Q: What does rev-vdW-DF2 give for B2 N1 P1 (P3m1, trigonal)?
A: The density of states within about 0.4 eV of the Fermi energy is 0.233 states/eV per atom.

Q: What does r2SCAN give for TaNb5N6 (P-6m2) (+2.4% biaxial strain in the (0001) plane)?
A: The density of states within about 0.4 eV of the Fermi energy is 0.213 states/eV per atom.

Q: What does PBE give for C1 Ge5 Si6 (P3m1, trigonal) (at 2 GPa)?
A: The density of states within about 0.4 eV of the Fermi energy is 0.082 states/eV per atom.

Q: What does PBE give for In3Na5O4 (Pmm2) (-1% uniaxial strain along [010])?
A: The density of states within about 0.4 eV of the Fermi energy is 0.127 states/eV per atom, the E_strained − E_unstrained is 0.229 meV atom⁻¹ and the uniaxial stress (tension positive) is -0.337 GPa.

Q: What does r2SCAN give for intermetallic FeBi (Cmcm, orthorhombic) (remark: not the ground state; doubtful: the average over energy may be far from the value at the Fermi level itself, and can even change the other way)?
A: The density of states within about 0.4 eV of the Fermi energy is 0.835 states/eV per atom.

Q: What does PBEsol give for lithium copper niobium oxide (Li3Cu4NbO8) (C2/m, monoclinic) (+2.4% uniaxial strain along [001])?
A: The density of states within about 0.4 eV of the Fermi energy is 0.253 states/eV per atom, the spin polarisation of the electronic states near the Fermi level is 4.54 %, the max. atomic spin moment m_s is 0.528 μB, the E_strained − E_unstrained is 2.372 meV atom⁻¹ and the uniaxial stress (tension positive) is 3.394 GPa.

Q: What does PBEsol give for beta-Sn?
A: The density of states within about 0.4 eV of the Fermi energy is 0.472 states/eV per atom.

Q: What does LAK give for Al1 B3 P4 (C2/m, monoclinic) (remark: doubtful)?
A: The density of states within about 0.4 eV of the Fermi energy is 0.127 states/eV per atom.

Q: What does PBE+D3(BJ) give for tungsten molybdenum rhenium sulfide (WMo2ReS8) (P3m1, trigonal) (-2% biaxial strain in the (0001) plane)?
A: The density of states within about 0.4 eV of the Fermi energy is 0.231 states/eV per atom, the max. atomic spin moment m_s is 0.000 μB, the E_strained − E_unstrained is 9.698 meV atom⁻¹ and the average of the two in-plane principal stresses (tension taken as positive) is -4.702 GPa.

Task: estimate the r2SCAN result for Ge2 Pb1 Si1 (P-4m2, tetragonal) (P-4m2 order).
Answer: density of states within about 0.4 eV of the Fermi energy 0.102 states/eV per atom

Task: estimate the LDA (VWN) result for Ir5B4 (P63/mmc) (+3% biaxial strain in the (0001) plane).
Answer: density of states within about 0.4 eV of the Fermi energy 0.409 states/eV per atom

Q: What does r2SCAN give for titanium hafnium niobium carbide (Ti2Hf3Nb2C7) (Imm2, orthorhombic)?
A: The density of states within about 0.4 eV of the Fermi energy is 0.227 states/eV per atom.

Q: What does r2SCAN give for vanadium cobalt silicide (VCoSi) (Pnma, orthorhombic)?
A: The density of states within about 0.4 eV of the Fermi energy is 0.673 states/eV per atom.

Q: What does PBEsol give for magnesium cobalt germanide (MgCo6Ge6) (P6/mmm, hexagonal) (+1% biaxial strain in the (10-10) plane)?
A: The density of states within about 0.4 eV of the Fermi energy is 0.597 states/eV per atom, the E_strained − E_unstrained is 3.122 meV atom⁻¹ and the average of the two in-plane principal stresses (tension taken as positive) is 3.782 GPa.

Q: What does PBEsol give for cobalt titanium fluoride (CoTiF6) (Fm-3m, cubic) (remark: not the ground state)?
A: The density of states within about 0.4 eV of the Fermi energy is 0.482 states/eV per atom, the spin polarisation of the electronic states near the Fermi level is -100 % and the max. atomic spin moment m_s is 2.580 μB.

Q: What does PBE give for strontium hafnium iron oxide (Sr2HfFeO6) (Fm-3m, cubic) (spins alternating (111) planes) (remark: doubtful)?
A: The density of states within about 0.4 eV of the Fermi energy is 0.337 states/eV per atom.